We ran DFT (r2SCAN) on calcite-type cadmium(II) carbonate ((10-10) in-plane biaxial strain of -1.5%) and found that its average electron effective mass is 0.57 m0.